Simulation summary

LAK on r2SCAN geometries run on amorphous InGaZnO4 of low density (5.24 g/cm³), Zn atom (bonded to 4 O; 1.81 Å from the defect) at an O vacancy (charge +2; the missing O was bonded to 2 Ga and 2 Zn; nearest metals Zn at 1.8 Å, Zn at 2.5 Å, Ga at 2.5 Å, Ga at 2.6 Å and Zn at 3.5 Å) (remark: such values missed their lab check; a learned potential made the glass; includes a lasting rearrangement of the glass) finished: C_Q (e²qQ/h) of ⁶⁷Zn = 23.4 MHz